Simulation summary

| crystal | space group | system | functional | remark | result |
|---|---|---|---|---|---|
| gaseous CoF(NH2)⁻ | - | triplet, anion of: amidofluorocobalt | ωB97X-D3(BJ) | - | energy of zero-point vibrations 0.682 eV; minimum harmonic frequency ω_min 147 cm⁻¹; largest harmonic wavenumber 3566 cm⁻¹ |
| pristine (100) surface of TiN | - | reaction CF3COOH → O2CCF3* + H* (with the H going to the surface's N), 1.16 nm² periodic slab, gas held at 10 Pa | transition-state theory on optB88-vdW//r2SCAN+rVV10 | r2SCAN+rVV10 missed its lab check on sticking probabilities; no saddle was found | log10(r_fwd / s⁻¹) per site at 250 °C, reverse reaction neglected 4.3 |
| reaction of Zr(OH)3(OSi(OH)3) with HF in water to yield Si(OH)4 and ZrF(OH)3 | - | 1 M undissociated species in pure water, implicit solvent only | LC-ωPBE-D3(BJ)/SMD//B3LYP-D4 | checked against only a few measurements; the continuum hydrates HF too weakly | Gibbs free energy of reaction at 25 °C -43.2 kJ/mol |
| w-AlN with 4.17% of the anion sites occupied by C and 4.17% by O | - | fully relaxed Al48C2N44O2 supercell | r2SCAN+rVV10 | not checked against measurements | unit-cell dimension a 3.111 angstrom; lattice constant c 4.978 angstrom |
| reaction SeF4(g) → SeF3(g) + F(g) | - | - | PBE0-D3(BJ)//ωB97X-D3(BJ) | not checked against measurements | energy required to break the bond at T = 0 K 3.75 eV |
| diamond-cubic germanium | Fd-3m | Si at an interstitial site | DD-RSH-CAM | - | nearest-neighbour Si–Ge distance, charge state 0 2.37 angstrom |
| gaseous CrS2 | - | name: chromium disulfide | CCSD(T)//ωB97X-D3(BJ) | not checked against measurements | IE_v 8.65 eV; ionization energy (adiabatic, cation rearranged) 6.91 eV; adiabatic electron affinity E_ea 3.44 eV; anion vertical electron detachment energy (VEDE) 3.93 eV |
| clean (0001) facet of Ru | - | reaction RuCp2 → C10H9Ru* + H* (by C-H scission; RuCp2 = bis(cyclopentadienyl)ruthenium) at a full inhibitor layer of bis(dimethylamino)dimethylsilane (bound by SiMe2(NMe2)2 → SiC6H17N2* + ½ H2; 1.9 per nm²), less one molecule per cell,, lateral cell area: 1.57 nm² | r2SCAN+rVV10 | - | interatomic distance between the reacting carbon and hydrogen atoms at the transition state 1.56 angstrom; interatomic distance between the reacting hydrogen and ruthenium atoms at the transition state 3.29 angstrom; interatomic distance between the reacting carbon and ruthenium atoms at the transition state 2.48 angstrom |
| an isolated pair of neutral O and Xe atoms | - | lowest electronic state found, relative to the separate atoms | scalar-relativistic r2SCAN | not checked against measurements | interatomic potential at 0.2 Å 7904.7 eV; interatomic potential at 0.25 Å 4873.1 eV; interatomic potential at 0.3 Å 3217.6 eV; interatomic potential at 0.35 Å 2243.0 eV; interatomic potential at 0.4 Å 1612.6 eV; interatomic potential at 0.45 Å 1173.8 eV |
| amorphous Si3N4 with 4.3 NH2 and 4.3 NH per 100 Å² of surface | - | reaction N-H* + HfCp(NMe2)3 → N-Hf(C5H5)(NMe2)2* + HNMe2 (HfCp(NMe2)3 = (cyclopentadienyl)tris(dimethylamido)hafnium) at a full inhibitor layer of 1,2,4-triazole (bound by triazole + NH2* → C2H2N3* + NH3; 3.4 per nm²), less one molecule per cell,, 1.16 nm² periodic slab, gas held at 10 Pa | transition-state theory on r2SCAN+rVV10 | not checked against measurements; a lower path may exist; an unconfirmed saddle; its edge-sharing tetrahedra may be unusually reactive; one patch of a glass that a learned potential made; the slab has a lower form; with estimated vibrations | log10 of the net turnover frequency in s⁻¹ at 150 °C, neglecting competing reactions -10.5; log10 of the net turnover frequency in s⁻¹ at 250 °C, neglecting competing reactions -9.6; log10 of the net turnover frequency in s⁻¹ at 350 °C, neglecting competing reactions -8.9 |
| gas-phase reaction Al(iPr-amd)(C2H5)2 → Al(CH3CH(CH3)NC(CH2)NCH(CH3)CH3)(C2H5) + C2H6 | - | iPr-amd: N,N'-diisopropylacetamidinate | CCSD(T)//PBE0-D3(BJ) | not checked against measurements | molar enthalpy of reaction at 298 K 134.9 kJ/mol |
| aqueous conversion of [CoCl6]³⁻ (octahedral, singlet) to [CoCl6]³⁻ (octahedral, quintet) | - | - | ωB97M-V/SMD//B3LYP-D4 with 12 explicit outer waters and a learned potential's vibrations | not checked against measurements; unsure by about 10 kJ/mol; a closed shell was kept, though an open one is lower; a species often fell apart among outer waters | change in standard Gibbs free energy at 25 °C 44.0 kJ/mol |
| orthorhombic K4P3 | Cmcm | r2SCAN-optimized geometry with lattice parameters a < b < c | DFT-PBEsol | without dispersion, so weakly bound layers or chains may lie too far apart | ballistic-limit conductance per cross-sectional area, current crossing the (111) plane 0.161 ×10¹⁵ S/m² |
| AlN(0001), with NH2 on three in four of the top Al atoms and NH3 on the rest | - | reaction N-H* + MoO2Br2 → N-MoO2Br* + HBr, 1.00 nm² cell | optB88-vdW//r2SCAN+rVV10 | not checked against measurements; the polar slab has an unscreened field | E(separated products) − E(separated reactants) 0.25 eV |
| amorphous SiO2 with 4.1 OH per nm² | - | reaction O-H* + Mo(NtBu)2(NMe2)2 → O-Mo(NtBu)2(NMe2)* + HNMe2 (Mo(NtBu)2(NMe2)2 = bis(tert-butylimido)bis(dimethylamido)molybdenum) at a full inhibitor layer of (dimethylamino)trimethylsilane (bound by SiMe3(NMe2) + H* → SiC3H9* + C2H7N; 2.8 per nm²), less one molecule per cell,, 1.45 nm² cell | r2SCAN+rVV10 | one patch of a glass that a learned potential made; the slab has a lower form | QTAIM charge of the reacting O atom at the transition state -1.57 e; QTAIM charge of the reacting H atom at the transition state 0.50 e; QTAIM charge of the reacting Mo atom at the transition state 2.25 e; QTAIM charge of the reacting N atom at the transition state -1.19 e |
| OH-terminated wz-CoO(0001), 5.7 bridge-bonded OH per nm², a model for cobalt's native oxide | - | reaction O-H* + Ru(tmm)(CO)3 → O-Ru(CO)3(tmm·H)* (Ru(tmm)(CO)3 = tricarbonyl(trimethylenemethane)ruthenium) at a full inhibitor layer of acetic acid (bound by AcOH + OH* → C2H3O2* + H2O; 5.7 per nm²), less one molecule per cell,, lateral cell area: 1.40 nm² | r2SCAN+rVV10 | not checked against measurements; a higher saddle may lie on the way; an unconfirmed saddle | E_TS − E(separated reactants) 0.84 eV; energy barrier with respect to the adsorbed state 1.56 eV; transition-state energy difference between the inhibited and uninhibited surfaces (inhibited − uninhibited, each at its best site) 0.64 eV |
| amorphous In-Ga-Zn oxide (In:Ga:Zn = 1:1:2) | - | In atom (bonded to 5 O at 2.07 to 2.22 Å), defect-free, quenched sample 3 | HSE06 on r2SCAN geometries | such values missed their lab check, which had only other elements; a learned potential made the glass | nuclear quadrupole interaction constant C_Q(¹¹⁵In) -174 MHz |
| B-doped Si (Fd-3m, 3.12 at.% substitutional B, 1.5×10²¹ cm⁻³) | - | periodic dopants in charge state q = 0, undoped lattice parameters from r2SCAN, w/o SOC | DFT-r2SCAN | not checked against measurements | doped-to-undoped band velocity ratio at the Fermi surface, corrected for supercell band folding 1; Bloch character of the unfolded band at the Fermi energy 99 %; contribution of boron orbitals to the band on the Fermi surface (FS) 4.1 %; projection of the pristine host band onto the atom the dopant replaces, at the Fermi surface 3.1 % |
| reaction Cu(acac)2* → Cu(acac)* + acac* on Al-terminated θ-CuAl2(001) | - | acac: acetylacetonate | harmonic transition-state theory on RPBE//rev-vdW-DF2 | the surface itself rearranges; the saddle has no imaginary mode on a rigid slab; it probably has a faster way to split | log₁₀(k_−1/s⁻¹), reverse step, per site with θ = 1 for each reacting adsorbate, T = 300 °C 1.0 |
| amorphous In-Ga-Zn oxide (In:Ga:Zn = 1:2:1) | - | In atom (bonded to 6 O; 4.00 Å from the defect) at an O vacancy holding one H (charge -1; as H on metal; the missing O was bonded to 1 In and 2 Ga; nearest metals In at 1.6 Å, Ga at 1.7 Å, Ga at 2.0 Å, Zn at 3.4 Å and In at 3.8 Å) | LAK on r2SCAN geometries | such values missed their lab check, which had only other elements; a learned potential made the glass; metals trap two of the electrons, and in HSE06 such forms are almost never as stable as charge +1; the sign means little, as η is near 1 | nuclear quadrupole interaction constant C_Q(¹¹⁵In) 99 MHz |
| gas-phase dissociation OPh → Ph + O | - | parent molecule: phenoxyl radical | CCSD(T)//ωB97X-D3(BJ) | not checked against measurements | energy required to break the bond at T = 0 K 5.34 eV |
| 2×1-reconstructed clean Si(001) | - | reaction GeH4(g) → GeH3* + H* (dissociative adsorption) at neighbouring atoms of two dimers in one row (bare Ge and bare Ge), 2.36 nm² slab cell | transition-state theory on r2SCAN+rVV10 | this method missed its lab check on barriers; a state with two lone dangling bonds may have a lower, spin-polarized form | log10 k (s⁻¹) for barrier crossing from the adsorbed state, 800 °C 9.4; log10 k (s⁻¹) for barrier crossing from the adsorbed state, 1000 °C 9.8 |
| transition state of the gas-phase protolysis CoCp2 + HI → CoCpI + CpH | - | doublet path, step 2 of 2 | ωB97X-D3(BJ) | - | Co–C separation for the bond that undergoes scission in the reaction 2.04 angstrom; MBO of the Co–C bond that breaks in the reaction 2.04; H–I separation for the bond that undergoes scission in the reaction 2.81 angstrom; MBO of the H–I bond that breaks in the reaction 0.06; separation of the cobalt and iodine atoms between which the reaction forms a bond 3.80 angstrom; Mayer bond order of the Co–I bond formed in the reaction 0.15 |
| gas-phase reaction TiCl4 + C6H5OH → Ti(OC6H5)Cl3 + HCl | - | second reactant: a molecular model of a phenolic hydroxyl; surface modeled: an oxidised carbon mask, or a resist | transition-state theory with Eckart tunneling on ωB97M-V//ωB97X-D3(BJ) | not checked against measurements | log10 k at 100 °C (high-pressure limit, k in cm³ molecule⁻¹ s⁻¹) -19.3; log10 k at 200 °C (high-pressure limit, k in cm³ molecule⁻¹ s⁻¹) -18.4; log10 k at 300 °C (high-pressure limit, k in cm³ molecule⁻¹ s⁻¹) -17.7; log10 k at 400 °C (high-pressure limit, k in cm³ molecule⁻¹ s⁻¹) -17.2 |
| gas-phase reaction Si(OMe)3(StBu) → Si(OMe)3 + StBu | - | - | CCSD(T)//PBE0-D3(BJ) | not checked against measurements | bond dissociation enthalpy, ΔH_298 394.8 kJ/mol |
| amorphous indium-gallium oxide (1:1 In:Ga) | - | O atom (bonded to 1 In and 2 Ga at 1.84 to 2.17 Å), pristine, quenched model 1 | DFT-r2SCAN | such values missed their lab check; a learned potential made the glass | C_Q(¹⁷O) 4.69 MHz; quadrupole asymmetry parameter η 0.80 |
| gaseous TaF5(NMe3)⁻ | - | doublet, anion of: pentafluoro(trimethylamine)tantalum | ωB97X-D3(BJ) | - | highest F Hirshfeld spin population 0.06; Hirshfeld spin population on the trimethylamine ligand 0.04 |
| gas-phase dissociative ionization e⁻ + SiMe3(OEt) → SiMe3⁺ + OEt + 2 e⁻ | - | - | r2SCAN-D4//ωB97X-D3(BJ) | not checked against measurements; a structure keeps a stray imaginary mode | thermochemical threshold E_th(0 K) 10.98 eV |
| reaction ZrClBr3(g) + e⁻ → ZrClBr2⁻(g) + Br(g) | - | - | r2SCAN-D4//ωB97X-D3(BJ) | not checked against measurements; a ground state's spin is unsure | thermochemical threshold E_th(0 K) 2.85 eV |
| hydroxylated α-Al2O3(0001), with 15.3 bridging OH per nm² | - | reaction O-AlMeCl* + H2O → O-AlCl(OH)* + CH4 (co-reactant's ligand exchange; following O-H* + AlMe2Cl → O-AlMeCl* + CH4; the grafted Al is bonded to one O and two OH of the surface), 1.37 nm² cell | ωB97M-V//r2SCAN+rVV10 | r2SCAN+rVV10 missed its lab check on barriers | activation energy with respect to the adsorbed reactant 0.74 eV; saddle-point energy relative to the separated reactants 0.12 eV; reverse barrier from the adsorbed products 2.15 eV |
| reaction IF3(g) + e⁻ → IF2⁻(g) + F(g) | - | - | r2SCAN-D4//ωB97X-D3(BJ) | not checked against measurements | thermochemical threshold E_th(0 K) -0.87 eV |
| amorphous gallium-zinc oxide (1:2 Ga:Zn) | - | O atom (bonded to 1 Ga and 2 Zn; 2.72 Å from the defect) at an O vacancy holding one H (charge +1; as H on metal; the missing O was bonded to 2 Ga and 2 Zn; nearest metals Ga at 1.7 Å, Zn at 2.5 Å, Zn at 2.7 Å, Zn at 3.4 Å and Ga at 3.6 Å) | DFT-r2SCAN | such values missed their lab check; a learned potential made the glass; includes a lasting rearrangement of the glass | C_Q(¹⁷O) 5.10 MHz; quadrupole asymmetry parameter η 0.64 |